DFT results

orthorhombic HfO2 in Pca21, F dopant on an O site next to a Ti dopant on a Hf site, charge -1, spin 1, on the O site with 3 Hf at a mean 2.10 Å, about C1 symmetry, nucleus: O with 3 Hf at 2.10 to 2.16 Å and 1 Ti at 2.19 Å, 2.19 Å from the atom with the most spin
functional: r2SCAN on HSE06 geometries
remark: the electron may be partly the host's own
site spin magnetisation (Voronoi-cell integration): 0.039 electrons

4H-SiC, Rh dopant on a Si site, 4H polytype, charge -2, spin 3/2, on the hexagonal site of Si, about C3v symmetry, nucleus: Si with 4 C at 1.82 to 1.90 Å, 3.07 Å from the atom with the most spin, mean of 6 alike
functional: HSE06
site spin magnetisation (Voronoi-cell integration): 0.036 electrons
d-projected spin magnetization within the atom's PAW sphere: 0.011 electrons